Computed values

r²SCAN+rVV10 on rev-vdW-DF2 geometries run on unmodified gold (111), ordered monolayer of the sulfonic acid C4H10O3S (R-SO3H → RSO3* + ½ H2, R = butyl), molecular coverage 3.92 nm⁻², 2 per periodic cell (remark: not checked against measurements; without the herringbone reconstruction) finished: reaction energy per molecule (from the uncoated surface and the gas, negative if favourable) = -0.55 eV, work function of the uncoated surface = 5.30 eV
optB88-vdW on rev-vdW-DF2 geometries run on unmodified tantalum (110), ordered monolayer of C6H6O (R-OH → RO* + ½ H2, R = phenyl), molecular coverage 3.72 nm⁻², 2 per periodic cell (remark: not checked against measurements; a ring has leant over, and binds through its carbons) finished: reaction energy per molecule (from the uncoated surface and the gas, negative if favourable) = -2.81 eV
BEEF-vdW on rev-vdW-DF2 geometries run on 4H-SiC(0001), with one OH on each top Si atom, ordered monolayer of the aminosilane C16H37NSi (O-H* + R-SiMe2(NMe2) → O-SiMe2R* + HNMe2, R = dodecyl), molecular coverage 2.04 nm⁻², 1 per periodic cell (remark: not checked against measurements; on the hexagonally stacked one of this polytype's two terraces) finished: reaction energy per molecule (from the uncoated surface and the gas, negative if favourable) = -0.89 eV
optB88-vdW on rev-vdW-DF2 geometries run on bare NiAl(110), ordered monolayer of the carboxylic acid C19H38O2 (R-COOH → RCOO* + ½ H2, R = octadecyl), 4.33 molecules per nm², 1 per cell (remark: not checked against measurements) finished: reaction energy per molecule (from the uncoated surface and the gas, negative if favourable) = -3.77 eV